{"formula": "aluminium telluride (Al₂Te₃)", "sg": "Pmmn, No. 59", "xc": "optB86b-vdW", "crystal density [g/cc]": 4.43, "E_compound − E_competing phases [meV per atom]": 15, "observed": "Al2Te3 (phase not stated): density = 4.5 g/cm³ (300 K)"}
{"formula": "Cu₂TiTe₃", "sg": "C2/m, No. 12", "xc": "r2SCAN+rVV10", "crystal density [g/cc]": 6.64, "E_compound − E_competing phases [meV per atom]": -29, "atomization energy per atom [eV/atom]": 3.91, "Fermi-level density of states [per eV per atom]": 0.05}
{"formula": "Zn₄MnIn₂Te₈", "sg": "I4̄m2, No. 119", "xc": "r2SCAN+rVV10", "crystal density [g/cc]": 5.59, "E_compound − E_competing phases [meV per atom]": 19, "atomization energy per atom [eV/atom]": 2.86}
{"formula": "chalcopyrite zinc germanium arsenide", "xc": "DFT (r2SCAN)", "crystal density [g/cc]": 5.30, "E_compound − E_competing phases [meV per atom]": -61, "atomization energy per atom [eV/atom]": 2.99, "observed": "density = 5.32 g/cm³ (chalcopyrite)"}
{"formula": "orthorhombic cadmium orthostannate", "xc": "DFT (r2SCAN)", "crystal density [g/cc]": 7.62, "E_compound − E_competing phases [meV per atom]": -15, "atomization energy per atom [eV/atom]": 3.92}
{"formula": "GaV₂O₅", "sg": "P1̄, No. 2", "xc": "r2SCAN+U", "crystal density [g/cc]": 5.09, "E_compound − E_competing phases [meV per atom]": 1}
{"formula": "CaGd₇Ni₈O₁₆", "sg": "P1̄, No. 2", "xc": "hybrid DFT (HSE06)", "crystal density [g/cc]": 6.03, "E_compound − E_competing phases [meV per atom]": 131}
{"formula": "Th₂Pt₂Au", "sg": "P4/mbm, No. 127", "xc": "DFT (r2SCAN)", "crystal density [g/cc]": 15.00, "E_compound − E_competing phases [meV per atom]": -3, "atomization energy per atom [eV/atom]": 6.48, "Fermi-level density of states [per eV per atom]": 0.69}